tetragonal Y<sub>2</sub>CuSn in P4/mmm, lattice fixed to that of Y<sub>2</sub>AgSn
functional: r2SCAN
average DOS within approximately ±0.2 eV of the Fermi level: 0.848 states/eV per atom
Fermi-surface average of v<sub>F</sub>: 3.092 10⁵ m/s
free-carrier plasma energy averaged over all directions: 3.603 eV
ab-plane unscreened plasma frequency: 3.689 eV
bare c-axis plasma frequency ω<sub>p</sub>,c: 3.423 eV
orientationally averaged ρλ figure of merit: 15.04 10⁻¹⁶ Ω m²

monoclinic Na<sub>3</sub>Ir<sub>3</sub>Se<sub>5</sub>S in Cm
functional: HSE06
largest normal-mode wavenumber at the simulation cell's Brillouin-zone center: 313.2 cm⁻¹
NaIrS<sub>2</sub>–NaIrSe<sub>2</sub> mixing energy (R-3m endmembers as reference): 6.175 meV/atom